When the reaction RuCp2 → Ru(C5H5)* + C5H5* (RuCp2 = bis(cyclopentadienyl)ruthenium) on bare Pt(111) (1.07 nm² cell) is calculated with optB88-vdW//r2SCAN+rVV10 (remark: r2SCAN+rVV10 missed its lab check on barriers; a higher saddle may lie on the way; crowded by its periodic images; its electronic state is in doubt; the adsorbed molecule has a nearly broken bond), the activation barrier (from the adsorbed state) is 0.18 eV.
We ran DFT (r2SCAN) on an O atom (bonded to 4 In; 3.99 Å from the defect) at an O vacancy (charge +2; the missing O was bonded to 3 In and 1 Zn; nearest metals Zn at 2.1 Å, In at 2.2 Å, In at 2.8 Å, In at 2.9 Å and Ga at 3.1 Å) in amorphous In-Ga-Zn oxide (In:Ga:Zn = 2:1:1) (remark: such values missed their lab check; a learned potential made the glass; includes a lasting rearrangement of the glass) and found that its quadrupole coupling C_Q of ¹⁷O is -1.24 MHz and its field-gradient asymmetry η is 0.85.